Computed values

| Compound | Symmetry | Case | Functional | Remark | Result |
|---|---|---|---|---|---|
| La3NTeSe | P21/m | (110) surface, 11.4 Å film | LDA | doubtful: it includes the strain energy of another functional's geometry | surface formation energy 0.82 J/m2 |
| Ga6Al2N7P | P3m1, No. 156 | neutral phosphorus-on-nitrogen antisite defect (site 5 of 7), 48-atom cell, from the pure elements | PET-OMat-S (machine-learned potential) | - | E_form 2.25 eV |
| TiAl3 | I4/mmm | - | r2SCAN+rVV10 | - | near-Fermi-level density of states (DOS, window half-width ≈ 0.4 eV) 0.355 states/eV per atom |
| CoSb2O6 | P-31m, No. 162 | - | PBEsol | not the ground state | net magnetic moment μ 0.33 Bohr magnetons per atom |
| Pb4SnS5 | C2/m, No. 12 | neutral lead monovacancy (site 1 of 2), 30-atom cell | rVV10 | - | mean outward relaxation of the nearest neighbours around the defect 0.112 angstrom; maximum host-atom displacement 0.364 angstrom |
| Mg3HgTe2Se2 | Cmm2 | - | PET-OMat-S (machine-learned potential) | - | E_form -0.83 eV atom⁻¹ |
| Ba2PdSe | R-3m, No. 166 | neutral palladium-on-selenium antisite defect, 28-atom cell | PBEsol | - | mean outward relaxation of the nearest neighbours around the defect -0.025 angstrom; maximum host-atom displacement 0.041 angstrom |
| TiCo2B4 | Immm, No. 71 | neutral boron monovacancy (3-fold site), 35-atom cell | r2SCAN | - | near-Fermi-level density of states (DOS, window half-width ≈ 0.4 eV) 0.499 states/eV per atom |
| UMoC2 | Pnma, No. 62 | - | mTASK | - | near-Fermi-level density of states (DOS, window half-width ≈ 0.4 eV) 0.827 states/eV per atom |
| Ta4Mo | - | film, in (001) orientation,, about 8 Å thick ({100} on the underlying cubic axes), with Nb for the outermost Ta | r2SCAN | - | theoretical bandgap 0.00 eV |
| Y5CS5 | C2/m | (100) surface, 5.7 Å film | r2SCAN | - | surface formation energy 1.46 J/m2 |
| LiTaCoAl | F-43m, No. 216 | neutral lithium-on-tantalum antisite defect, 32-atom cell, from the pure elements | MACE-MPA-0 (machine-learned potential) | - | E_form 0.67 eV |